Simulation summary

rhombohedral Sr3Ga2O6 (R-3) by r2SCANh => clamped-ion dielectric permittivity ε(∞) 3.09, frequency of the softest optical mode at the Brillouin-zone center -87 cm⁻¹, highest zone-centre phonon wavenumber with the longitudinal-optical (LO) correction 830 cm⁻¹
Ba8Mn8O21 (Pm) by HSE06, on the structure from r2SCAN+U => clamped-ion dielectric permittivity ε(∞) 4.80
Cd3Se2S (Cmc21) by r2SCAN meta-GGA => clamped-ion dielectric permittivity ε(∞) 6.05, frequency of the softest optical mode at the Brillouin-zone center 36 cm⁻¹, highest zone-centre phonon wavenumber with the longitudinal-optical (LO) correction 285 cm⁻¹, average polar-mode frequency ⟨ω⟩ 177 cm⁻¹
Sc2GeO5 (Amm2) by r2SCAN meta-GGA => clamped-ion dielectric permittivity ε(∞) 3.97, frequency of the softest optical mode at the Brillouin-zone center 88 cm⁻¹, highest zone-centre phonon wavenumber with the longitudinal-optical (LO) correction 845 cm⁻¹, average polar-mode frequency ⟨ω⟩ 124 cm⁻¹
tetragonal Mg3Hg2Se5 (I-4m2) by r2SCAN meta-GGA => clamped-ion dielectric permittivity ε(∞) 6.35, frequency of the softest optical mode at the Brillouin-zone center 17 cm⁻¹, highest zone-centre phonon wavenumber with the longitudinal-optical (LO) correction 325 cm⁻¹
olivine-type Ca2SiSe4 by HSE06 hybrid DFT => clamped-ion dielectric permittivity ε(∞) 4.51, frequency of the softest optical mode at the Brillouin-zone center 32 cm⁻¹, highest zone-centre phonon wavenumber with the longitudinal-optical (LO) correction 466 cm⁻¹
cubic Ge19Sb4I4 (P-43n) by r2SCAN0 => clamped-ion dielectric permittivity ε(∞) 14.40, frequency of the softest optical mode at the Brillouin-zone center 58 cm⁻¹, highest zone-centre phonon wavenumber with the longitudinal-optical (LO) correction 288 cm⁻¹
monoclinic LaGaTe2 (P21/m) by HSEsol => clamped-ion dielectric permittivity ε(∞) 13.74, frequency of the softest optical mode at the Brillouin-zone center 58 cm⁻¹, highest zone-centre phonon wavenumber with the longitudinal-optical (LO) correction 199 cm⁻¹
monoclinic CdNpO4 (C2/m) by HSE06, on the structure from r2SCAN => clamped-ion dielectric permittivity ε(∞) 5.58
chalcopyrite CdSiAs2 by r2SCAN meta-GGA => clamped-ion dielectric permittivity ε(∞) 11.39, frequency of the softest optical mode at the Brillouin-zone center 51 cm⁻¹, highest zone-centre phonon wavenumber with the longitudinal-optical (LO) correction 399 cm⁻¹, highest principal value of the static permittivity tensor ε(0) 14.1; vs measured: electronic permittivity 11.6 (in the basal plane)
monoclinic TiTaSbO6 (Cc) by r2SCANh => clamped-ion dielectric permittivity ε(∞) 5.26, frequency of the softest optical mode at the Brillouin-zone center 68 cm⁻¹, highest zone-centre phonon wavenumber with the longitudinal-optical (LO) correction 927 cm⁻¹
monoclinic Na2MgHf(PO4)2(SO4) (Cc) by PBE0 => clamped-ion dielectric permittivity ε(∞) 2.46, frequency of the softest optical mode at the Brillouin-zone center 40 cm⁻¹, highest zone-centre phonon wavenumber with the longitudinal-optical (LO) correction 1319 cm⁻¹
monoclinic Mg2MnNb2O8 (C2/c) by HSE06, on the structure from r2SCAN+U => clamped-ion dielectric permittivity ε(∞) 4.09
gamma-CoV2O6 (P-1) by HSE06, on the structure from r2SCAN+U => clamped-ion dielectric permittivity ε(∞) 5.12
chalcopyrite NaPN2 by r2SCANh => clamped-ion dielectric permittivity ε(∞) 3.68, frequency of the softest optical mode at the Brillouin-zone center 151 cm⁻¹, highest zone-centre phonon wavenumber with the longitudinal-optical (LO) correction 1224 cm⁻¹
Sc3Al5O12 (Ia-3d) by r2SCAN meta-GGA => clamped-ion dielectric permittivity ε(∞) 3.70, frequency of the softest optical mode at the Brillouin-zone center 134 cm⁻¹, highest zone-centre phonon wavenumber with the longitudinal-optical (LO) correction 926 cm⁻¹, average polar-mode frequency ⟨ω⟩ 202 cm⁻¹
Gd2W4O15 (P-1) by HSE06, on the structure from r2SCAN+U+rVV10 => clamped-ion dielectric permittivity ε(∞) 3.72
orthorhombic Ca2MoO4 (Pbca) by HSE06 hybrid DFT => clamped-ion dielectric permittivity ε(∞) 4.54, frequency of the softest optical mode at the Brillouin-zone center 84 cm⁻¹, highest zone-centre phonon wavenumber with the longitudinal-optical (LO) correction 746 cm⁻¹
triclinic Y4Zr3O12 (P-1) by r2SCAN0 => clamped-ion dielectric permittivity ε(∞) 3.80, frequency of the softest optical mode at the Brillouin-zone center 123 cm⁻¹, highest zone-centre phonon wavenumber with the longitudinal-optical (LO) correction 743 cm⁻¹
orthorhombic Ba3Sr4O7 (Immm) by HSE06 hybrid DFT => clamped-ion dielectric permittivity ε(∞) 3.52, frequency of the softest optical mode at the Brillouin-zone center 53 cm⁻¹, highest zone-centre phonon wavenumber with the longitudinal-optical (LO) correction 455 cm⁻¹
Li3B3As2O9 (P21/c) by r2SCANh => clamped-ion dielectric permittivity ε(∞) 3.09, frequency of the softest optical mode at the Brillouin-zone center 52 cm⁻¹, highest zone-centre phonon wavenumber with the longitudinal-optical (LO) correction 1589 cm⁻¹
trigonal Ca3Ga3SbSi2O14 (P321) by r2SCANh => clamped-ion dielectric permittivity ε(∞) 3.04, frequency of the softest optical mode at the Brillouin-zone center 36 cm⁻¹, highest zone-centre phonon wavenumber with the longitudinal-optical (LO) correction 1051 cm⁻¹
monoclinic ZrSi2O6 (C2/c) by HSE06 hybrid DFT => clamped-ion dielectric permittivity ε(∞) 2.87, frequency of the softest optical mode at the Brillouin-zone center 100 cm⁻¹, highest zone-centre phonon wavenumber with the longitudinal-optical (LO) correction 1193 cm⁻¹
β-VO(SO4) (Pnma) by HSE06, on the structure from r2SCAN+rVV10 => clamped-ion dielectric permittivity ε(∞) 3.30